Simulation summary

Calculations on CaTi2O5 (Cmcm, orthorhombic) with r²SCAN yield a mean Bader charge (Ca) of 1.57 e, a mean Bader charge (Ti) of 2.32 e and a mean Bader charge (O) of -1.24 e. Calculations on D03 Cu3Al with r²SCAN yield a mean Bader charge (Cu) of -0.54 e and a mean Bader charge (Al) of 1.63 e. With r²SCAN, we obtain for BaRhSn (P4/nmm, tetragonal) a mean Bader charge (Ba) of 1.11 e, a mean Bader charge (Rh) of -0.79 e and a mean Bader charge (Sn) of -0.32 e. Calculations on Ba2InTiO6 (Fm-3m, cubic) with r²SCAN yield a mean Bader charge (Ba) of 1.59 e, a mean Bader charge (In) of 1.97 e, a mean Bader charge (Ti) of 2.33 e and a mean Bader charge (O) of -1.25 e. Calculations on Ca5YMg4 (Pmmm, orthorhombic) with r²SCAN yield a mean Bader charge (Ca) of 1.17 e, a mean Bader charge (Y) of -0.90 e and a mean Bader charge (Mg) of -1.24 e. With r²SCAN, we obtain for Er2(SO4)3 (Pbcn, orthorhombic) a mean Bader charge (Er) of 2.37 e, a mean Bader charge (S) of 4.17 e and a mean Bader charge (O) of -1.44 e. Calculations on CaLa3Rh4O12 (Pm) with r²SCAN yield a mean Bader charge (Ca) of 1.61 e, a mean Bader charge (La) of 2.16 e, a mean Bader charge (Rh) of 1.39 e and a mean Bader charge (O) of -1.14 e. With r2SCAN+rVV10, we obtain for B4O5F2 (C2/m, monoclinic) a mean Bader charge (B) of 2.46 e, a mean Bader charge (O) of -1.63 e and a mean Bader charge (F) of -0.86 e. Calculations on SrMoO3 (Ibam, orthorhombic) with r2SCAN+U yield a mean Bader charge (Sr) of 1.63 e, a mean Bader charge (Mo) of 2.33 e and a mean Bader charge (O) of -1.32 e. With r²SCAN, we obtain for La4AlSnO (Cmcm) a mean Bader charge (La) of 1.29 e, a mean Bader charge (Al) of -1.75 e, a mean Bader charge (Sn) of -1.98 e and a mean Bader charge (O) of -1.44 e. Calculations on CaW(PO4)2 (C2/m, monoclinic) with r2SCAN+U yield a mean Bader charge (Ca) of 1.70 e, a mean Bader charge (W) of 2.63 e, a mean Bader charge (P) of 3.88 e and a mean Bader charge (O) of -1.51 e. With r2SCAN+U, we obtain for CsLiUCl5 (C2/c, monoclinic) a mean Bader charge (Cs) of 0.89 e, a mean Bader charge (Li) of 0.91 e, a mean Bader charge (U) of 2.15 e and a mean Bader charge (Cl) of -0.79 e. With r²SCAN, we obtain for ScUS3 (Cmcm, orthorhombic) a mean Bader charge (Sc) of 1.84 e, a mean Bader charge (U) of 1.96 e and a mean Bader charge (S) of -1.27 e. Calculations on La4HfAs5 (I4, tetragonal) with r2SCAN+rVV10 yield a mean Bader charge (La) of 1.61 e, a mean Bader charge (Hf) of 1.84 e and a mean Bader charge (As) of -1.66 e. Calculations on SrAgAuGa2 (Imm2, orthorhombic) with r²SCAN yield a mean Bader charge (Sr) of 1.44 e, a mean Bader charge (Ag) of -0.32 e, a mean Bader charge (Au) of -1.02 e and a mean Bader charge (Ga) of -0.05 e. With r²SCAN, we obtain for CsCuScS3 (Cmcm, orthorhombic) a mean Bader charge (Cs) of 0.82 e, a mean Bader charge (Cu) of 0.60 e, a mean Bader charge (Sc) of 1.87 e and a mean Bader charge (S) of -1.10 e. Calculations on La6Ni2Au (Immm, orthorhombic) with r²SCAN yield a mean Bader charge (La) of 0.82 e, a mean Bader charge (Ni) of -1.46 e and a mean Bader charge (Au) of -2.00 e. With r2SCAN+rVV10, we obtain for LiRh(IO3)4 (P-1, triclinic) a mean Bader charge (Li) of 0.91 e, a mean Bader charge (Rh) of 1.50 e, a mean Bader charge (I) of 2.70 e and a mean Bader charge (O) of -1.10 e. Calculations on paracelsian-type SrGa2Si2O8 with r²SCAN yield a mean Bader charge (Sr) of 1.72 e, a mean Bader charge (Ga) of 1.99 e, a mean Bader charge (Si) of 3.32 e and a mean Bader charge (O) of -1.54 e. With r²SCAN, we obtain for Sr2Zn2In3 (Cmcm, orthorhombic) a mean Bader charge (Sr) of 1.36 e, a mean Bader charge (Zn) of -0.32 e and a mean Bader charge (In) of -0.69 e. With r2SCAN+U+rVV10, we obtain for Tl2MnBr4 (P21/m, monoclinic) a mean Bader charge (Tl) of 0.71 e, a mean Bader charge (Mn) of 1.28 e and a mean Bader charge (Br) of -0.67 e. With r2SCAN+rVV10, we obtain for HfTeSe (P21/m) a mean Bader charge (Hf) of 1.95 e, a mean Bader charge (Te) of -0.90 e and a mean Bader charge (Se) of -1.06 e. Calculations on Pt2CuSn (I4/mmm) with r²SCAN yield a mean Bader charge (Pt) of -0.67 e, a mean Bader charge (Cu) of 0.30 e and a mean Bader charge (Sn) of 1.04 e. With r²SCAN, we obtain for Cu8Ge (I4/mmm, tetragonal) a mean Bader charge (Cu) of 0.01 e and a mean Bader charge (Ge) of -0.06 e. Calculations on SrNi3In2 (P6/mmm) with r²SCAN yield a mean Bader charge (Sr) of 1.34 e, a mean Bader charge (Ni) of -0.46 e and a mean Bader charge (In) of 0.01 e. Calculations on Ce3IrI3 (I4132, cubic) with r2SCAN+rVV10 yield a mean Bader charge (Ce) of 1.46 e, a mean Bader charge (Ir) of -2.23 e and a mean Bader charge (I) of -0.72 e. Calculations on C8H7BrClNO (P21/c) with r2SCAN+rVV10 yield a mean Bader charge (C) of 0.24 e, a mean Bader charge (H) of 0.15 e, a mean Bader charge (O) of -1.26 e, a mean Bader charge (N) of -1.34 e, a mean Bader charge (Br) of -0.13 e and a mean Bader charge (Cl) of -0.24 e. Calculations on CoTaSe2 (P21/c) with r2SCAN+rVV10 yield a mean Bader charge (Co) of 0.02 e, a mean Bader charge (Ta) of 1.42 e and a mean Bader charge (Se) of -0.72 e. Calculations on Hf2Ni2Si3 (Cmcm) with r²SCAN yield a mean Bader charge (Hf) of 1.61 e, a mean Bader charge (Ni) of -0.61 e and a mean Bader charge (Si) of -0.66 e. Calculations on α-Ca2P2O7 with r²SCAN yield a mean Bader charge (Ca) of 1.67 e, a mean Bader charge (P) of 3.87 e and a mean Bader charge (O) of -1.59 e. Calculations on Cs3TlMg2I8 (P-3m1, trigonal) with r2SCAN+rVV10 yield a mean Bader charge (Cs) of 0.86 e, a mean Bader charge (Tl) of 0.58 e, a mean Bader charge (Mg) of 1.65 e and a mean Bader charge (I) of -0.81 e. With r2SCAN+rVV10, we obtain for K2Ag2SnSe4 (P2/c, monoclinic) a mean Bader charge (K) of 0.82 e, a mean Bader charge (Ag) of 0.26 e, a mean Bader charge (Sn) of 1.27 e and a mean Bader charge (Se) of -0.86 e.